DFT results

Crystal, Symmetry, Case, Functional, Remark, Result
one V atom on free-standing monolayer 1H-MoSe2 with one Mo vacancy, -, -, HSE06+rVV10 on r2SCAN+rVV10 geometries, the same calculation in r2SCAN+rVV10 missed its lab check, "binding strength at the deepest site, measured from the isolated atom (positive if bound) 10.48 eV; transition-state energy relative to the isolated atom, for passage through the sheet -4.95 eV; most favourable site energy, adatom on the perfect sheet taken as zero -8.88 eV; transition-state energy of through-layer migration, adatom on the pristine layer as reference -3.35 eV"
"individual Se atom on a defect-free, free-standing trigonal prismatic (1H) WSe2 monolayer", -, -, r2SCAN+rVV10, barely checked against measurements, energy released on binding the free atom at its most stable site 1.26 eV
single V atom adsorbed on a free-standing 1H-MoS2 monolayer containing one substitutional Nb at one Mo site, -, -, rev-vdW-DF2 on r2SCAN+rVV10 geometries, the same calculation in r2SCAN+rVV10 missed its lab check, "binding strength at the deepest site, measured from the isolated atom (positive if bound) 3.83 eV; transition-state energy relative to the isolated atom, for passage through the sheet -0.75 eV; most favourable site energy, adatom on the perfect sheet taken as zero -1.17 eV; transition-state energy of through-layer migration, adatom on the pristine layer as reference 1.91 eV"
Ru, P63/mmc, "Mg-C pair (Mg on Ru's site and interstitial C), 96-site supercell, 3.29 Å apart, sharing 3 host neighbours, C beside 6 Ru", DFT (r2SCAN), "not checked against measurements; the interaction reaches far, so further shells and periodic images may matter", binding energy of the complex (positive if association is favoured) 0.247 eV
Al, Fm-3m, "Co-N pair (Co on Al's site and interstitial N), 108-site supercell, 3.46 Å apart, sharing 2 host neighbours, N beside 4 Al", RPBE on rescaled r2SCAN geometries, not checked against measurements; may not be converged with the k-mesh, binding energy of the complex (positive if association is favoured) -0.029 eV
Co, "Fm-3m, cubic", "H-O interstitial pair, 108-site supercell, H–O distance 4.31 Å, no shared host neighbors, H coordinated by 6 Co and O by 6 Co", PBEsol on rescaled r2SCAN geometries, not checked against measurements, binding energy of the complex (positive if association is favoured) -0.013 eV
"one Re atom on free-standing monolayer 1H-NbS2 with two S vacancies, one in each face and as close as they can be", -, -, rev-vdW-DF2, the same calculation in r2SCAN+rVV10 missed its lab check, "binding strength at the deepest site, measured from the isolated atom (positive if bound) 6.77 eV; transition-state energy relative to the isolated atom, for passage through the sheet -4.73 eV; formation energy at the most stable site, referenced to bulk Re 1.31 eV; saddle-point energy for Re permeation through the sheet, relative to bulk Re 3.35 eV; most favourable site energy, adatom on the perfect sheet taken as zero -0.06 eV; transition-state energy of through-layer migration, adatom on the pristine layer as reference 1.98 eV"
Mo, "Im-3m, cubic", "substitutional-interstitial Ni-O pair (Ni on the Mo site), supercell of 108 sites, d_pair = 2.76 Å, no host neighbors in common, CN(O–Mo) = 5", PBEsol on rescaled r2SCAN geometries, "not checked against measurements; the interaction reaches far, so further shells and periodic images may matter", binding energy of the complex (positive if association is favoured) 0.496 eV
one Ga atom on free-standing monolayer 1H-TaS2 with O in place of one S of the upper face, -, -, RPBE on rev-vdW-DF2 geometries, the same calculation in r2SCAN+rVV10 missed its lab check, "binding strength at the deepest site, measured from the isolated atom (positive if bound) 2.66 eV; transition-state energy relative to the isolated atom, for passage through the sheet 1.62 eV; most favourable site energy, adatom on the perfect sheet taken as zero 0.02 eV; transition-state energy of through-layer migration, adatom on the pristine layer as reference 4.30 eV"
Al2 Cu1, "I4/mcm, tetragonal", "substitutional-interstitial Si-C pair (Si on the Cu site), θ structure, 96-site cell, d = 5.62 Å, no host atom neighbouring both, C with 4 Al neighbours", DFT (r2SCAN), not checked against measurements; the lone Si has another site of nearly the same energy; may not be converged with the k-mesh, binding energy of the complex (positive if association is favoured) 0.000 eV
"one P atom on free-standing monolayer 1H-MoS2 with two S vacancies, one in each face and as close as they can be", -, -, r2SCAN+rVV10, barely checked against measurements, energy released on binding the free atom at its most stable site 4.58 eV; energy of the most stable site referenced to the pristine-sheet adatom -3.79 eV
one Hf atom on free-standing monolayer 1H-MoSe2 with a vacancy of one Mo and all its six Se neighbours, -, -, r2SCAN+rVV10, this method missed its lab check; the empty opening is metastable, "binding strength at the deepest site, measured from the isolated atom (positive if bound) 9.31 eV; transition-state energy relative to the isolated atom, for passage through the sheet -8.92 eV; formation energy at the most stable site, referenced to bulk Hf -2.62 eV; saddle-point energy for Hf permeation through the sheet, relative to bulk Hf -2.23 eV; most favourable site energy, adatom on the perfect sheet taken as zero -6.99 eV; transition-state energy of through-layer migration, adatom on the pristine layer as reference -6.60 eV"
"one Nb atom on free-standing monolayer h-BN with a 21.8° tilt boundary of pentagons and heptagons, with N-N bonds", -, -, r2SCAN+rVV10, this method missed its lab check, "binding strength at the deepest site, measured from the isolated atom (positive if bound) 3.44 eV; formation energy at the most stable site, referenced to bulk Nb 3.32 eV; most favourable site energy, adatom on the perfect sheet taken as zero -2.51 eV"
one Li atom on free-standing pristine graphene sheet under 2% biaxial tension, -, -, HSE06+rVV10 on r2SCAN+rVV10 geometries, the same calculation in r2SCAN+rVV10 missed its lab check, "binding strength at the deepest site, measured from the isolated atom (positive if bound) 1.52 eV; transition-state energy relative to the isolated atom, for passage through the sheet 5.13 eV"
single Ga atom on freestanding 1H-MoTe2 monolayer with an Te divacancy formed by removing the top and bottom Te atoms of one column, -, -, RPBE on r2SCAN+rVV10 geometries, "the same calculation in r2SCAN+rVV10 missed its lab check; at its deepest site the atom has taken the place of one Mo, which it pushed off", "binding strength at the deepest site, measured from the isolated atom (positive if bound) 1.94 eV; most favourable site energy, adatom on the perfect sheet taken as zero -1.18 eV"
one Se atom on free-standing graphene with a 21.8° tilt boundary of pentagons and heptagons, -, -, HSE06-D3(BJ) on r2SCAN+rVV10 geometries, barely checked against measurements, energy released on binding the free atom at its most stable site 0.75 eV
"graphene (free-standing) with a six-atom, single-ring hole whose 6 rim atoms each bear one H, plus one Br atom", -, -, rev-vdW-DF2 on r2SCAN+rVV10 geometries, barely checked against measurements, "energy released on binding the free atom at its most stable site 1.39 eV; E(adsorbed) − E(sheet) − ½E(Br2), deepest site -0.15 eV; energy of the most stable site referenced to the pristine-sheet adatom -0.53 eV"
Cu, Fm-3m, "Zr-S pair (Zr on Cu's site and S on Cu's site), 108-site supercell, 4.57 Å apart, on lattice sites 4.37 Å apart, sharing 2 host neighbours", RPBE on rescaled r2SCAN geometries, the same calculation in r2SCAN missed its lab check on indium's pairs in Cu and Ag, binding energy of the complex (positive if association is favoured) 0.067 eV
"1T-PtSe2 monolayer, free-standing, with one top-side Se point vacancy and one Ca atom", -, -, r2SCAN+rVV10, this method missed its lab check, "binding strength at the deepest site, measured from the isolated atom (positive if bound) 4.47 eV; transition-state energy relative to the isolated atom, for passage through the sheet -2.24 eV; formation energy at the most stable site, referenced to bulk Ca -2.24 eV; saddle-point energy for Ca permeation through the sheet, relative to bulk Ca -0.01 eV; most favourable site energy, adatom on the perfect sheet taken as zero -1.57 eV; transition-state energy of through-layer migration, adatom on the pristine layer as reference 0.66 eV"